- zinc-blende cadmium sulfide, at 2 GPa: DFT (PBEsol) (remark: doubtful) static dielectric constant 9.6; vs lab value: CdS (hexagonal, P63mc) at ambient pressure: static permittivity 8.9 (single crystal)
- cubic lead fluoride, +1.5% biaxial strain in the (111) plane: DFT (PBEsol) (remark: doubtful) static dielectric constant 33.7; vs lab value: unstrained PbF2 (fluorite, Fm-3m): static permittivity 29 (single crystal, 298 K)
- orthorhombic Mg<sub>2</sub>ZnO<sub>3</sub> in Immm, +1.5% biaxial strain in the (001) plane: DFT (PBEsol) static dielectric constant 15.1
- monoclinic ordered Mg<sub>0.5</sub>Cd<sub>0.25</sub>Zn<sub>0.25</sub>Se in Pm: DFT (PBE) static dielectric constant 9.0
- wurtzite aluminum nitride in P6<sub>3</sub>mc, at 3 GPa: PW91 static dielectric constant 8.5; vs lab value: AlN (wurtzite, P63mc) at ambient pressure: static permittivity 8.5 (300 K)
- wurtzite aluminum antimonide: DFT-LDA (remark: doubtful) static dielectric constant 12.8; vs lab value: AlSb (F-43m): static permittivity 11 (300 K)
- monoclinic BaNaAgSnSe<sub>4</sub> in C2, at 1 GPa: r2SCAN+D3(BJ) static dielectric constant 11.6
- monoclinic ordered AuInSe<sub>0.5</sub>S<sub>1.5</sub> in C2: DFT (PBEsol) (remark: doubtful) static dielectric constant 15.2
- CuAu-ordered GaAlN2 in P-4m2, -3% uniaxial strain along [001]: DFT (PBE) static dielectric constant 9.5
- K2ZnC2O6 in R-3m: DFT (PBEsol) static dielectric constant 8.7
- rhombohedral ZrSiC<sub>2</sub> in R3m, +1.2% biaxial strain in the (0001) plane: DFT (PBEsol) (remark: doubtful) static dielectric constant 20.4
- cubic RbCdF<sub>3</sub> (rubidium cadmium fluoride) in Pm-3m, on the lattice of CsCdF3: PBE+D4 static dielectric constant 17.8
- anatase-type zirconia, -3% biaxial strain in the (110) plane: DFT-LDA static dielectric constant 15.1; vs lab value: unstrained ZrO2 (tetragonal, P42/nmc): static permittivity 26 (ceramic, 298 K, at 100 kHz)
- KLi6BiO6 in R-3m: DFT (PBE) static dielectric constant 10.8
- rhombohedral InSbSe<sub>2</sub>Te in R3m: PBE+D3(BJ) (remark: doubtful) static dielectric constant 61.8
- tetragonal ordered In<sub>0.5</sub>Sc<sub>0.5</sub>N in P-4m2, on the lattice of GaScN2: DFT (PBEsol) static dielectric constant 10.7
- orthorhombic ordered In<sub>0.5</sub>Al<sub>0.5</sub>P<sub>0.5</sub>As<sub>0.5</sub> in Pmm2: DFT (PBEsol) (remark: doubtful) static dielectric constant 13.1
- HfZrO4 in P21/m: r2SCAN meta-GGA static dielectric constant 7.1; vs lab value: Hf0.5Zr0.5O2 (alloy, Pca21): static permittivity 33.66 (at 100 kHz, 12 nm ALD ferroelectric film between TiN electrodes, annealed at 500 °C, from butterfly-shaped voltage sweep, capacitance-voltage)
- ilmenite magnesium metastannate: DFT (PBEsol) static dielectric constant 10.4; vs lab value: MgSnO3 (phase not stated): static permittivity 33 (ceramic, 293 K, at 1 MHz)
- YGa2Al3N6 in P3m1: r2SCAN meta-GGA static dielectric constant 10.6
- Na4B2O5 in C2/c, +2% biaxial strain in the (100) plane, other dimensions held: DFT (PBE) static dielectric constant 8.2
- trigonal ordered Cd<sub>0.5</sub>Hg<sub>0.5</sub>BeS<sub>2</sub> in P3m1, +1.5% uniaxial strain along [0001]: DFT (PBEsol) (remark: doubtful) static dielectric constant 12.1
- MgCdS2 in R3m, -1.5% biaxial strain in the (10-10) plane: DFT (PBEsol) static dielectric constant 7.9
- orthorhombic Al<sub>3</sub>As<sub>2</sub>Sb in Imm2, +0.8% uniaxial strain along [100]: DFT (PBEsol) (remark: doubtful) static dielectric constant 12.5
- chalcopyrite silver aluminum telluride: DFT-LDA (remark: doubtful) static dielectric constant 10.9
- elpasolite CLYC, -2.4% uniaxial strain along [001], other dimensions held: DFT (PBE) static dielectric constant 12.7
- rutile magnesium fluoride: DFT (PBEsol) static dielectric constant 5.4; vs lab value: static permittivity 5.5
- orthorhombic ScNbN<sub>2</sub>O in Cmmm: DFT (PBE) static dielectric constant 34.2
- Mg3Y2As4 in P-43m: DFT (PBE) static dielectric constant 12.0
- tetragonal KMgScN<sub>2</sub> in P-4m2: DFT (PBEsol) static dielectric constant 12.4
- anatase (titanium dioxide): DFT (PBEsol) static dielectric constant 48.6; vs lab value: static permittivity 31 (anatase, 298 K, at 1 MHz)
- Li2HSeCl in Imma: DFT (PBEsol) static dielectric constant 5.3